## aqueous conversion of [La(HO2)2(H2O)5]⁺ (distorted tricapped trigonal prismatic, singlet, ligand bound by 2 O and 2 OH, protonated at coordinated O ×2) to [La(HO2)2(H2O)6]⁺ (capped square antiprismatic, singlet, ligand bound by 2 O and 1 OH, protonated at O and coordinated O), balanced by liquid water; ligand, in any protonation state: peroxide
ωB97M-V/SMD//B3LYP-D4 with no outer waters results
remark: not checked against measurements
standard Gibbs energy change at 25 °C: 18.3 kJ/mol